Simulation summary

Compound & Space group & Method & Elastic Debye temperature θD [K] \\
\hline
Hf3TiCN3 & Pmmm & r2SCAN meta-GGA & 592.9 \\
ordered In0.8Al0.2Sb & Imm2, no. 44 & PET-OMAD-S (machine-learned potential) & 201.7 \\
HgInAlTe4 & I-4 & HISS+SOC & 172.8 \\
Cs2AuF & R-3m, no. 166 & WC & 107.7 \\
ordered Ba0.5Sr0.5Al2O4 & P1, no. 1 & r2SCAN meta-GGA & 464.7 \\
ScAsO4 & P2/c, no. 13 & DFT (PBEsol) & 635.0 \\
Al2Se5 & I4/m & AM05 & 248.9 \\
ordered Rb0.5Na0.5ZnAs & P-3m1, no. 164 & DFT (PBEsol) & 269.2 \\
VMoSi4 & C2/m & DFT (PBEsol) & 752.6 \\
ordered Mg2.5Cd0.5Zn2Sn & I4/mmm, no. 139 & PET-OMAD-S (machine-learned potential) & 213.6 \\
ordered K0.5Na0.5CaBr3 & R3, no. 146 & DFT (PBEsol) & 167.5 \\
PdSnTe2 & R-3m, no. 166 & DFT (PBEsol) & 224.8 \\